Relaxed structures from a DFT study of the aqueous equilibrium [Ba(C6H6O7)(H2O)8] ⇌ [Ba(C6H5O7)(H2O)5]⁻ + 3 H2O + H⁺; ligand, in any protonation state: citrate

They can include metastable forms and fragments. Learned potentials proposed many of the starting structures.

A dissolved species (1 Ba, 6 C, 20 H and 14 O atoms, singlet), relaxed in B3LYP-D4 in a continuum of water:
41
pbc="F F F"
Ba 1.005 0.57 1.43
O -0.755 -0.523 -4.144
C -0.902 -0.555 -2.731
C -2.402 -0.447 -2.392
C -3.239 -1.637 -2.821
O -3.199 -2.71 -2.05
O -3.942 -1.624 -3.824
C -0.205 -1.847 -2.212
C -0.303 -2.052 -0.706
O 0.693 -1.803 0.013
O -1.427 -2.44 -0.235
C -0.142 0.653 -2.114
O 0.781 1.144 -2.809
O -0.452 1.007 -0.944
H -2.511 -0.314 -1.309
H -2.796 0.446 -2.892
H 0.853 -1.789 -2.5
H -0.655 -2.705 -2.731
O 0.676 -1.155 3.715
O 0.496 3.248 0.334
O 2.776 2.278 2.804
O -1.497 -0.866 2.013
O 3.425 -0.795 1.85
O 2.733 1.106 -0.792
O -0.687 2.034 3.152
H 0.048 0.006 -4.312
H -2.525 -2.614 -1.275
H 0.669 -0.864 4.64
H -0.264 -1.27 3.471
H 0.045 2.703 -0.349
H -0.2 3.807 0.712
H 3.534 1.94 3.305
H 2.529 3.103 3.249
H -2.357 -0.439 2.129
H -1.613 -1.515 1.276
H 3.691 -1.244 2.667
H 4.255 -0.595 1.39
H 2.17 1.263 -1.584
H 3.32 1.876 -0.743
H -0.56 2.971 3.363
H -1.067 1.647 3.956

A dissolved species (1 Ba, 6 C, 22 H and 15 O atoms, singlet), relaxed in B3LYP-D4 in a continuum of water:
44
pbc="F F F"
Ba -0.413 0.742 -1.335
O 0.387 -1.092 0.71
C 0.937 -0.747 1.983
C 0.349 -1.645 3.081
C -1.116 -1.466 3.374
O -1.501 -2.17 4.438
O -1.898 -0.772 2.745
C 2.473 -0.956 1.975
C 3.148 -0.265 0.791
O 3.299 0.988 0.851
O 3.488 -0.976 -0.199
C 0.596 0.749 2.252
O 0.793 1.168 3.414
O 0.159 1.435 1.285
H 0.897 -1.506 4.025
H 0.498 -2.702 2.799
H 2.668 -2.037 1.931
H 2.883 -0.565 2.917
O -0.728 3.321 -2.527
O -2.615 -0.575 0.066
O 1.75 -1.029 -2.28
O 2.088 2.11 -1.289
O -2.749 0.778 -2.973
O -2.008 2.718 0.321
O 0.7 0.802 -4.058
O -1.395 -1.932 -2.008
H 0.646 -1.998 0.482
H -2.459 -2.049 4.585
H -1.491 3.896 -2.367
H -0.514 3.446 -3.464
H -2.361 -0.658 1.009
H -3.526 -0.247 0.07
H 1.489 -1.957 -2.373
H 2.441 -1.024 -1.571
H 2.645 2.082 -2.081
H 2.652 1.747 -0.56
H -3.377 0.039 -2.968
H -3.3 1.57 -3.065
H -1.343 2.419 0.979
H -2.854 2.377 0.649
H 0.201 0.443 -4.807
H 1.281 0.073 -3.762
H -1.983 -1.836 -1.231
H -0.838 -2.7 -1.812

A dissolved species (1 Ba, 6 C, 16 H and 12 O atoms, singlet), relaxed in B3LYP-D4 in a continuum of water:
35
pbc="F F F"
Ba 0.701 0.745 1.729
O -0.885 -3.136 -2.454
C -0.737 -1.906 -1.758
C -1.984 -1.027 -2.019
C -2.209 -0.681 -3.478
O -1.468 0.285 -3.992
O -3.044 -1.254 -4.17
C 0.615 -1.286 -2.211
C 0.884 0.131 -1.723
O 1.71 0.324 -0.797
O 0.227 1.079 -2.275
C -0.678 -2.212 -0.23
O -0.644 -1.23 0.56
O -0.665 -3.422 0.093
H -1.905 -0.1 -1.438
H -2.863 -1.583 -1.668
H 0.622 -1.285 -3.311
H 1.42 -1.949 -1.866
O -0.709 2.402 -0.057
O 1.906 3.17 2.406
O 0.759 -0.518 4.215
O 3.338 -0.041 2.123
O -1.458 1.744 3.164
H -0.01 -0.64 4.794
H 1.48 4.04 2.356
H 3.858 0.043 2.937
H -2.172 2.298 2.812
H -0.646 3.368 -0.044
H -0.836 -3.82 -1.754
H 1.374 -1.226 4.464
H 2.856 3.352 2.333
H -1.637 1.674 4.114
H -0.41 2.127 -0.957
H 3.994 -0.119 1.412
H -0.784 0.653 -3.311

A dissolved species with 12 outer waters (1 Ba, 6 C, 44 H and 26 O atoms, singlet), relaxed in B3LYP-D4 in a continuum of water:
77
pbc="F F F"
Ba 0.496 -0.65 0.474
O -1.337 -1.881 -5.02
C -1.292 -1.98 -3.604
C -2.696 -2.37 -3.084
C -3.197 -3.706 -3.591
O -2.729 -4.79 -3.014
O -4.017 -3.799 -4.504
C -0.154 -2.98 -3.249
C -0.057 -3.385 -1.783
O 0.87 -2.934 -1.072
O -0.956 -4.177 -1.331
C -0.933 -0.586 -3.015
O -0.592 0.295 -3.849
O -0.99 -0.444 -1.77
H -2.684 -2.387 -1.987
H -3.401 -1.597 -3.412
H 0.796 -2.53 -3.566
H -0.318 -3.886 -3.851
O 0.069 -2.128 3.009
O 0.784 2.141 0.001
O 1.397 0.789 3.059
O -1.604 -2.771 0.96
O 3.032 -0.886 1.704
O 2.509 -0.047 -1.473
O -1.793 0.537 1.677
H -1.009 -0.98 -5.219
H -2.011 -4.57 -2.291
H -0.402 -1.49 3.589
H -0.633 -2.584 2.496
H 0.831 2.265 -0.978
H 0.019 2.66 0.332
H 2.181 0.26 2.787
H 1.055 0.354 3.855
H -2.456 -2.304 0.799
H -1.475 -3.394 0.21
H 3.201 -1.708 2.216
H 3.852 -0.574 1.273
H 2.189 0.729 -1.983
H 3.329 0.252 -1.026
H -1.762 1.519 1.601
H -1.754 0.339 2.643
O -4.88 -1.556 -5.912
H -4.586 -2.34 -5.395
H -5.819 -1.718 -6.09
O -1.458 -0.176 4.327
H -2.237 -0.524 4.787
H -1.181 0.626 4.842
O 2.642 -3.128 3.224
H 2.941 -3.127 4.145
H 1.702 -2.829 3.257
O -3.726 -1.041 0.575
H -3.135 -0.361 0.984
H -4.489 -1.106 1.168
O 1.128 2.059 -2.681
H 1.41 2.765 -3.305
H 0.453 1.506 -3.149
O -0.748 2.118 5.627
H -0.286 2.672 4.954
H -0.099 1.99 6.336
O 4.652 0.744 0.142
H 5.553 0.985 -0.118
H 4.242 1.561 0.516
O 0.452 3.338 3.47
H 1.102 4.055 3.278
H 0.921 2.501 3.247
O 2.332 5.14 2.52
H 2.735 4.399 2.012
H 3.034 5.449 3.113
O -1.309 3.233 1.429
H -1.898 3.998 1.345
H -0.736 3.396 2.224
O 3.119 2.758 1.27
H 2.27 2.563 0.791
H 3.015 2.298 2.118
O 1.942 4.063 -4.425
H 1.677 4.947 -4.126
H 2.908 4.116 -4.509

A dissolved species with 12 outer waters (1 Ba, 6 C, 46 H and 27 O atoms, singlet), relaxed in B3LYP-D4 in a continuum of water:
80
pbc="F F F"
Ba -0.165 0.433 -0.78
O 0.524 -1.651 1.04
C 1.024 -1.466 2.358
C 0.337 -2.429 3.343
C -1.116 -2.146 3.607
O -1.548 -2.692 4.74
O -1.856 -1.503 2.877
C 2.553 -1.744 2.416
C 3.298 -1.056 1.275
O 3.573 0.167 1.399
O 3.568 -1.744 0.241
C 0.756 0.008 2.772
O 0.901 0.285 3.987
O 0.426 0.824 1.868
H 0.868 -2.451 4.303
H 0.396 -3.451 2.932
H 2.708 -2.83 2.361
H 2.937 -1.388 3.381
O -0.266 3.125 -1.915
O -2.452 -1.138 0.109
O 2.061 -1.13 -2.001
O 2.378 1.693 -0.501
O -2.342 1.479 -2.685
O -2.064 2.224 0.626
O 0.634 0.532 -3.698
O -1.217 -1.931 -2.217
H 0.85 -2.513 0.687
H -2.503 -2.517 4.849
H -0.289 3.903 -1.34
H 0.415 3.306 -2.602
H -2.196 -1.376 1.021
H -3.355 -0.758 0.186
H 1.772 -2.031 -2.254
H 2.712 -1.268 -1.277
H 2.962 1.787 -1.291
H 2.902 1.174 0.158
H -1.746 2.256 -2.634
H -3.149 1.758 -2.198
H -1.465 2.879 1.047
H -2.478 1.75 1.389
H -0.083 0.068 -4.178
H 1.304 -0.134 -3.453
H -1.916 -1.95 -1.533
H -1.615 -1.576 -3.044
O -4.919 0.093 0.434
H -5.79 -0.297 0.268
H -4.871 0.92 -0.105
O 3.912 2.161 -2.736
H 3.169 2.519 -3.278
H 4.18 1.347 -3.187
O 1.594 3.015 -3.94
H 1.222 2.102 -4.048
H 1.515 3.45 -4.802
O 2.032 4.263 0.36
H 1.765 4.774 -0.419
H 2.174 3.34 0.023
O -4.258 2.364 -0.907
H -4.751 3.196 -0.953
H -3.477 2.527 -0.316
O 1.83 -3.856 0.018
H 2.586 -3.217 0.029
H 1.525 -3.905 -0.915
O -0.028 3.483 2.048
H 0.67 3.873 1.471
H 0.197 2.516 2.069
O 0.609 2.911 4.785
H 0.395 3.348 3.937
H 0.716 1.965 4.519
O 0.849 -3.606 -2.527
H -0.013 -3.121 -2.471
H 0.813 -4.16 -3.32
O -3.411 0.894 2.647
H -4.083 0.566 2.011
H -2.892 0.1 2.875
O 1.526 -5.82 1.903
H 1.669 -5.148 1.196
H 1.99 -6.61 1.59
O -1.86 -0.482 -4.456
H -2.422 -0.569 -5.239
H -2.203 0.29 -3.94

A dissolved species (1 Ba, 6 C, 15 H and 12 O atoms, charge -1, singlet), relaxed in B3LYP-D4 in a continuum of water:
34
pbc="F F F"
Ba -1.319 -0.181 0.874
O 1.102 -0.479 -0.418
C 1.226 0.213 -1.667
C 1.659 1.673 -1.398
C 0.864 2.29 -0.25
O 1.495 2.822 0.708
O -0.399 2.193 -0.288
C 2.269 -0.51 -2.546
C 3.625 -0.758 -1.866
O 3.62 -1.015 -0.618
O 4.657 -0.735 -2.58
C -0.148 0.166 -2.401
O -0.213 0.74 -3.514
O -1.096 -0.465 -1.849
H 2.73 1.705 -1.154
H 1.504 2.272 -2.309
H 1.872 -1.503 -2.822
H 2.425 0.051 -3.476
O -3.565 1.498 0.851
O 0.108 1.483 2.696
O 0.113 -2.221 2.151
O -2.719 -0.901 3.239
O -3.128 -2.178 0.093
H 2.032 -0.76 -0.194
H -4.489 1.204 0.822
H -3.562 2.356 0.399
H 0.66 2.077 2.131
H 0.716 1.122 3.358
H -0.195 -2.876 2.795
H 0.939 -2.586 1.795
H -2.29 -1.382 3.964
H -3.34 -0.299 3.678
H -3.812 -2.613 0.624
H -3.34 -2.405 -0.826

A dissolved species (1 Ba, 6 C, 19 H and 14 O atoms, charge -1, singlet), relaxed in B3LYP-D4 in a continuum of water:
40
pbc="F F F"
Ba 1.622 0.586 -0.576
O -1.98 0.799 1.548
C -2.328 -0.511 1.031
C -1.594 -1.583 1.853
C -0.079 -1.438 1.919
O 0.636 -2.469 1.921
O 0.396 -0.251 2.003
C -3.842 -0.647 1.181
C -4.498 -1.915 0.618
O -5.704 -2.109 0.951
O -3.836 -2.671 -0.144
C -1.891 -0.505 -0.471
O -2.633 0.058 -1.303
O -0.748 -0.999 -0.737
H -1.844 -2.581 1.477
H -1.963 -1.519 2.892
H -4.322 0.211 0.683
H -4.097 -0.568 2.249
O 0.917 -1.159 -2.806
O 4.204 0.429 -1.664
O 2.977 0.529 1.999
O 2.751 3.15 -0.193
O 1.365 2.041 -2.98
O -0.487 2.454 -0.147
O 2.593 -1.998 0.084
H 1.327 3.009 -3.004
H 2.102 0.179 2.296
H 2.22 3.951 -0.323
H -1.224 2.041 0.353
H 2.524 -2.68 -0.602
H 0.079 -1.212 -2.282
H 4.705 -0.401 -1.65
H 3.113 1.345 2.503
H 4.431 0.842 -2.512
H 0.788 1.751 -3.704
H 3.629 3.378 -0.535
H 0.663 -0.798 -3.668
H -0.899 2.852 -0.929
H -1.047 0.699 1.867
H 1.974 -2.291 0.799

A dissolved species (1 Ba, 6 C, 17 H and 13 O atoms, charge -1, singlet), relaxed in B3LYP-D4 in a continuum of water:
37
pbc="F F F"
Ba 0.389 1.024 -0.827
O -1.031 -2.876 3.212
C -0.734 -2.108 2.041
C 0.183 -2.981 1.125
C 1.152 -2.212 0.226
O 2.348 -2.098 0.629
O 0.728 -1.709 -0.854
C -2.119 -1.753 1.428
C -2.233 -1.491 -0.074
O -2.188 -0.277 -0.481
O -2.409 -2.465 -0.838
C 0.029 -0.833 2.515
O 0.405 -0.825 3.714
O 0.226 0.088 1.68
H -0.452 -3.635 0.511
H 0.778 -3.609 1.799
H -2.533 -0.897 1.98
H -2.753 -2.627 1.633
O -1.393 0.288 -2.977
O -0.073 3.552 -2.144
O 1.579 3.399 0.201
O 3.158 0.273 -0.303
O 2.413 1.045 -2.864
O -1.923 2.208 0.5
H -0.481 -2.463 3.911
H -1.93 0.94 -3.45
H -1.951 -0.019 -2.218
H 0.229 3.708 -3.053
H -0.945 3.973 -2.1
H 1.311 3.981 -0.533
H 2.529 3.548 0.315
H 3.668 0.724 0.385
H 2.99 -0.65 0.039
H 2.761 1.832 -3.308
H 3.078 0.811 -2.186
H -2.285 1.308 0.313
H -2.52 2.824 0.05

A dissolved species (1 Ba, 6 C, 13 H and 11 O atoms, charge -1, singlet), relaxed in B3LYP-D4 in a continuum of water:
31
pbc="F F F"
Ba -0.1 -1.839 0.222
O -0.191 0.833 0.679
C -0.203 1.649 -0.497
C 1.237 1.925 -0.96
C 2.107 0.715 -1.322
O 1.599 -0.449 -1.3
O 3.301 0.956 -1.635
C -0.925 2.978 -0.17
C -0.37 3.723 1.054
O 0.011 3.018 2.045
O -0.355 4.977 1.031
C -1.014 0.926 -1.612
O -1.588 -0.164 -1.32
O -1.061 1.489 -2.732
H 1.766 2.482 -0.171
H 1.219 2.588 -1.839
H -0.905 3.641 -1.043
H -1.983 2.756 0.053
O -2.604 -2.301 1.394
O 0.863 -1.407 2.803
O -0.884 -3.417 -1.945
O 1.949 -3.769 0.305
H -0.046 1.474 1.429
H -3.403 -1.871 1.05
H -2.765 -2.401 2.345
H 0.779 -0.566 3.28
H 1.212 -2.034 3.455
H -1.483 -3.12 -2.648
H -0.701 -4.348 -2.145
H 2.728 -3.729 -0.271
H 1.808 -4.715 0.464

A dissolved species with 12 outer waters (1 Ba, 6 C, 39 H and 24 O atoms, charge -1, singlet), relaxed in B3LYP-D4 in a continuum of water:
70
pbc="F F F"
Ba -0.533 0.063 0.768
O 1.925 -0.307 -0.358
C 2.099 0.162 -1.694
C 2.569 1.626 -1.631
C 1.701 2.414 -0.652
O 2.245 3.155 0.204
O 0.441 2.236 -0.736
C 3.107 -0.742 -2.443
C 4.416 -0.993 -1.686
O 4.331 -1.286 -0.449
O 5.503 -0.932 -2.314
C 0.736 0.034 -2.431
O 0.591 0.622 -3.524
O -0.143 -0.705 -1.881
H 3.618 1.669 -1.306
H 2.501 2.087 -2.628
H 2.644 -1.732 -2.593
H 3.315 -0.315 -3.431
O -3.246 0.743 0.386
O 0.677 2.097 2.339
O 1.032 -1.708 2.385
O -1.476 -0.109 3.504
O -1.716 -2.51 0.699
H 2.796 -0.687 -0.083
H -3.837 0.028 0.106
H -3.328 1.457 -0.316
H 1.347 2.566 1.796
H 1.133 1.652 3.086
H 0.407 -2.33 2.808
H 1.65 -2.264 1.846
H -0.765 0.227 4.08
H -2.232 0.516 3.57
H -1.788 -2.829 1.624
H -2.608 -2.577 0.289
O -1.368 -2.843 3.421
H -1.562 -1.904 3.649
H -1.701 -3.38 4.155
O -1.363 4.139 -0.056
H -0.632 3.501 -0.259
H -1.517 4.026 0.911
O -3.25 2.69 -1.42
H -2.781 2.307 -2.2
H -2.589 3.271 -0.965
O 5.668 -0.083 -4.894
H 6.612 -0.135 -5.102
H 5.599 -0.398 -3.956
O -2.139 1.399 -3.619
H -1.172 1.216 -3.632
H -2.519 0.519 -3.404
O 2.57 -3.251 0.687
H 1.827 -3.306 0.037
H 3.227 -2.662 0.263
O -3.531 1.645 2.964
H -3.616 1.34 2.028
H -4.432 1.744 3.305
O -1.593 3.661 2.692
H -2.315 3.011 2.834
H -0.77 3.123 2.684
O -4.076 -2.5 -0.74
H -4.393 -3.371 -1.029
H -4.855 -2.068 -0.356
O 1.309 0.278 4.295
H 1.416 -0.504 3.705
H 1.995 0.2 4.974
O -2.619 -1.259 -2.878
H -1.709 -1.117 -2.517
H -3.144 -1.617 -2.135
O 0.359 -3.317 -0.992
H 0.341 -2.437 -1.426
H -0.389 -3.248 -0.358

A dissolved species with 12 outer waters (1 Ba, 6 C, 41 H and 25 O atoms, charge -1, singlet), relaxed in B3LYP-D4 in a continuum of water:
73
pbc="F F F"
Ba -1.702 -0.446 0.216
O 0.768 -0.844 -0.88
C 1.206 0.176 -1.783
C 1.876 1.312 -0.99
C 0.995 1.958 0.073
O 1.551 2.597 1.004
O -0.265 1.831 -0.032
C 2.203 -0.433 -2.797
C 3.411 -1.072 -2.111
O 3.176 -1.848 -1.134
O 4.569 -0.808 -2.535
C -0.028 0.7 -2.571
O 0.155 1.686 -3.323
O -1.133 0.094 -2.426
H 2.787 0.935 -0.501
H 2.195 2.108 -1.68
H 1.685 -1.223 -3.365
H 2.531 0.338 -3.503
O -2.707 1.312 2.243
O -0.097 2.076 3.145
O 0.008 -0.562 2.507
O -3.688 -1.269 2.275
O -4.284 -1.401 -0.575
H 1.56 -1.416 -0.718
H -3.28 1.984 1.806
H -1.944 1.777 2.64
H 0.443 2.392 2.377
H 0.54 2.071 3.896
H -0.391 -1.072 3.229
H -0.058 0.389 2.8
H -3.531 -1.898 2.995
H -3.529 -0.382 2.659
H -4.571 -1.634 0.325
H -4.093 -2.257 -1.026
O -1.475 -3.257 0.58
H -0.525 -3.413 0.819
H -1.982 -3.59 1.337
O -3.113 -3.669 -1.623
H -3.495 -4.548 -1.765
H -2.484 -3.76 -0.872
O -4.335 2.832 0.645
H -4.717 2.21 -0.027
H -5.071 3.384 0.949
O 6.285 -0.118 -0.399
H 5.738 -0.487 0.328
H 5.77 -0.366 -1.197
O 2.025 1.78 4.917
H 1.842 1.431 5.803
H 2.354 1.006 4.403
O 1.148 -3.248 1.304
H 1.422 -3.85 2.011
H 1.135 -2.369 1.72
O -1.986 3.924 -0.403
H -1.341 3.212 -0.18
H -2.84 3.602 -0.04
O 2.721 -0.417 3.284
H 2.862 -1.148 3.905
H 1.797 -0.539 2.965
O -5.23 1.106 -1.275
H -4.995 0.168 -1.095
H -6.192 1.109 -1.394
O 5.065 1.203 -4.307
H 4.871 0.469 -3.671
H 6.03 1.279 -4.308
O 4.469 -1.456 1.281
H 3.836 -1.034 1.9
H 3.966 -1.624 0.451
O -1.389 -2.47 -3.534
H -1.265 -1.578 -3.144
H -2.004 -2.922 -2.918
O -1.982 3.489 -3.184
H -1.261 2.828 -3.288
H -2.014 3.661 -2.215
